Calculated properties

- amorphous SiO₂ with 4.1 OH/nm², reaction O-[C4H12NSi]* + AlMe3 → O-AlMe2* + [C4H12NSi]Me (AlMe3 = trimethylaluminium) at a full inhibitor layer of bis(dimethylamino)dimethylsilane (bound by SiMe2(NMe2)2 + H* → SiC4H12N* + C2H7N; 2.1 per nm²), 1.45 nm² of surface per supercell: ωB97M-V//r²SCAN+rVV10 (remark: not checked against measurements; one patch of a glass that a learned potential made; the slab has a lower form) transition-state energy relative to the separated reactants 0.61 eV, activation energy Ea referenced to the adsorbed state 1.91 eV, reaction energy before product desorption, relative to the separated reactants -1.57 eV